First-principles data

We ran r²SCAN+SOC on cubic CrAl (Pm-3m, #221) (remark: not the ground state) and found that its total magnetic moment per atom is 1.4 μ_B/atom.
When tetragonal Na2LiOCl (P4/mmm, #123) is calculated with r2SCAN (remark: doubtful), the harmonic mean of the directional hole effective masses is 3.002 m_0.
When Na2InBiIBr5 (P1) is calculated with PET-OMat-S (machine-learned potential), the volume is 37 Å³ per atom.
When BaHfBi2O8 (C2/m) is calculated with MACE-MPA-0 (machine-learned potential), the lowest ω_opt(Γ) (< 0 if imaginary) is 43.79 1/cm.
When Ga5N4P (Imm2) is calculated with GFN1-xTB (tight binding), the volume is 15 Å³ per atom.
When orthorhombic CsHO (Cmc21, #36) (+3% biaxial strain in the (001) plane) is calculated with LDA, the strain energy per atom is 4.149 meV/atom and the mean in-plane stress (negative in compression) is 1.355 GPa.
When tetragonal K4GaI5 (I4, #79) is calculated with r2SCAN, the calculated E_g^dir is 3.469 eV.
We ran PBEsol on hexagonal La2AgCd3 (P-6m2, #187) and found that its heat of formation is -0.4 eV atom⁻¹.